## La2RhN3 (lanthanum rhodium nitride) (Immm)
DFT-r2SCAN results
nearest neighbours (Rh–N): 1.89 Å
nearest neighbours (La–N): 2.43 Å

## BaMg4Au intermetallic (Pmma)
DFT-r2SCAN results
nearest neighbours (Mg–Au): 2.69 Å
nearest neighbours (Ba–Au): 3.36 Å

## CsBiZnF6 (P-31c)
DFT-r2SCAN results
nearest neighbours (Zn–F): 2.04 Å
nearest neighbours (Bi–F): 2.27 Å
nearest neighbours (Cs–F): 3.03 Å

## SrRhAl4Si2 (P4/mmm)
DFT-r2SCAN results
nearest neighbours (Si–Si): 2.40 Å
nearest neighbours (Rh–Al): 2.51 Å
nearest neighbours (Sr–Si): 3.20 Å

## MoNi5Rh6 (Cmmm)
DFT-r2SCAN results
nearest neighbours (Ni–Rh): 2.57 Å
nearest neighbours (Mo–Rh): 2.61 Å

## V2MoGe (vanadium molybdenum germanide) (P42/mmc)
DFT-r2SCAN results
nearest neighbours (V–V): 2.38 Å
nearest neighbours (Mo–Mo): 2.45 Å
nearest neighbours (V–Ge): 2.66 Å

## Mn3O12P3Ra (Imma)
r2SCAN+U results
nearest neighbours (P–O): 1.52 Å
nearest neighbours (Mn–O): 1.99 Å
nearest neighbours (Ra–O): 2.78 Å

## CaLa2H8 (calcium lanthanum hydride) (Immm)
DFT-r2SCAN results
nearest neighbours (Ca–H): 2.26 Å
nearest neighbours (H–H): 2.30 Å
nearest neighbours (La–H): 2.39 Å